DFT results

crystal	case	method	remark	harmonic vibrational wavenumber ν̃ [1/cm]
Si(110) with adsorbed H covering the rest of the surface	band of the Si-Cl stretch of Cl bonded to Si (one mode per cell) at the reacting site after the step GeCl4(g) → GeCl3* + Cl* (at two bonded surface atoms (bare Si and bare Si)), 1.3 nm² cell	rev-vdW-DF2	the product may have lower forms	501
hydroxylated (101) face of α-cristobalite SiO2 with 4.9 OH nm⁻² present as single silanols	band of the bend of OH bonded to Ru and Si (one mode per cell) at the reacting site after the step O-Ru(C5H5)(CO)2* + H2O → O-Ru(OH)(CO)2* + CpH (earlier: RuCpEt(CO)2 binds at O-H and loses Et as C2H6), 1.6 nm² cell	r2SCAN+rVV10	such values missed their lab check in r2SCAN+rVV10; the product may have lower forms	1076
hydroxylated monoclinic HfO2(-111) with terminal and bridging OH densities of 2.3 and 2.3 nm⁻² respectively	band of the antisymmetric C-H stretch of CH2 bonded to C and Ga (mixed with the antisymmetric C-H stretch of CH3 bonded to C; one mode per cell) at the reacting site after the step O-H* + GaEt3 → O-GaEt2* + C2H6, 1.3 nm² cell	rev-vdW-DF2	such values missed their lab check in r2SCAN+rVV10; the product may have lower forms	2963